crystal; symmetry; system; theory; remark; result
CsO₄Br; I4₁/amd, #141; neutral missing oxygen atom, relative to the pure elements, supercell of 24 atoms; LDA; doubtful: it includes the strain energy of another functional's geometry; ΔEf -0.2 eV
Ti₃AuC; Cmcm, #63; neutral missing gold atom, relative to the pure elements, supercell of 30 atoms; r2SCAN+SOC; doubtful: it includes the strain energy of another functional's geometry; ΔEf 2.8 eV
D022 TaPd₃; I4/mmm, #139; lead dopant on a tantalum site, 1 of 9 replaced; r²SCAN; -; "length of lattice vector a 3.916 Å; c 8.017 Å; mean dopant-site bond length (CN = 12) 2.860 Å; atomic volume change ΔΩ/Ω0 1.202 %"
Hg6Zn3Cd3Se4Te8; C2; -; r²SCAN; -; theoretical band gap Eg 0.2 eV